Calculated properties

## tetragonal ordered Ge0.125Si0.875 in P-4m2, neutral interstitial Ge (Ge_i), (001)-oriented, in-plane biaxial strain of -3%, supercell size 32 atoms
DFT-PBE results
largest shift of a host atom: 1.386 Å

## hcp Hf in P63/mmc, neutral B interstitial, 36-atom cell
DFT-PBE results
largest shift of a host atom: 0.086 Å

## bcc iron in Im-3m, neutral H interstitial (H_i), calculated in a cell of 32 atoms
DFT-PBEsol results
largest shift of a host atom: 0.079 Å

## Na2MnCoAs2 in P-4m2, neutral Na interstitial, 24-atom cell
DFT-PBE results
remark: doubtful
largest shift of a host atom: 0.363 Å

## scrutinyite-type tin dioxide, neutral interstitial Sn (Sn_i), calculated in a cell of 48 atoms
DFT-r2SCAN results
remark: doubtful: a label or description may not fit the structure that was computed
largest shift of a host atom: 1.926 Å

## trigonal ordered WS0.25Se1.75 in P3m1, neutral H interstitial (H_i), calculated in a cell of 36 atoms
PBE+D3(BJ) results
largest shift of a host atom: 0.048 Å

## rhombohedral InGaAl2Se6 in R3, neutral H interstitial (H_i), calculated in a cell of 30 atoms
DFT-r2SCAN results
largest shift of a host atom: 0.432 Å

## ScAgGe in P31m, neutral Ag interstitial, 27-atom cell
DFT-r2SCAN results
largest shift of a host atom: 1.270 Å

## body-centered tetragonal zinc oxide, neutral H interstitial (H_i), calculated in a cell of 32 atoms
DFT-PBE results
largest shift of a host atom: 0.906 Å

## fergusonite lanthanum niobate in C2/c, neutral Cu interstitial (Cu_i), calculated in a cell of 24 atoms
DFT-PBEsol results
largest shift of a host atom: 0.172 Å

## hexagonal manganese diboride (MnB2) in P6/mmm, neutral N interstitial (N_i), calculated in a cell of 24 atoms
DFT-PBE results
remark: not the ground state
largest shift of a host atom: 0.391 Å

## tetragonal NiSi3P4 in I-42m, neutral interstitial P (P_i), calculated in a cell of 32 atoms
DFT-PBEsol results
largest shift of a host atom: 0.952 Å

## cubic lithium antimonide, neutral H interstitial (H_i), calculated in a cell of 32 atoms
DFT-PBEsol results
largest shift of a host atom: 0.420 Å

## tetragonal carbon (C) in I4_1/amd, neutral O interstitial (O_i), (001)-oriented, in-plane biaxial strain of -1%, supercell size 32 atoms
DFT-PBEsol results
largest shift of a host atom: 0.400 Å

## Sc2GaAlN4 in P3m1, neutral N interstitial, 32-atom cell
DFT-PBEsol results
largest shift of a host atom: 0.240 Å

## α-lithium aluminate, neutral H interstitial (H_i), calculated in a cell of 28 atoms
DFT-PBEsol results
largest shift of a host atom: 0.134 Å

## wurtzite aluminum arsenide in P6_3mc, neutral interstitial Al (Al_i), calculated in a cell of 48 atoms
DFT (LDA) results
largest shift of a host atom: 0.108 Å

## trigonal TiVI6 in P-31m, neutral H interstitial (H_i), calculated in a cell of 24 atoms
PBE+D3(BJ) results
largest shift of a host atom: 0.234 Å

## rhombohedral LiYNCl in R3m, neutral H interstitial (H_i), calculated in a cell of 28 atoms
DFT-PBE results
largest shift of a host atom: 0.378 Å

## rock-salt barium selenide, neutral H interstitial (H_i), calculated in a cell of 32 atoms
DFT-PBEsol results
largest shift of a host atom: 0.059 Å

## hexagonal molybdenum mononitride (MoN) in P6_3/mmc, neutral O interstitial (O_i), calculated in a cell of 32 atoms
DFT-PBE results
largest shift of a host atom: 0.341 Å

## triclinic ordered Si0.5Ge0.5 in P1, neutral Li interstitial (Li_i), calculated in a cell of 32 atoms
DFT-PBEsol results
largest shift of a host atom: 0.095 Å

## trigonal MgZnSSe in P3m1, neutral interstitial Mg (Mg_i), calculated in a cell of 36 atoms
DFT-PBE results
largest shift of a host atom: 2.560 Å

## rutile vanadium dioxide in P4_2/mnm, neutral H interstitial (H_i), calculated in a cell of 24 atoms
DFT-PBEsol results
largest shift of a host atom: 0.223 Å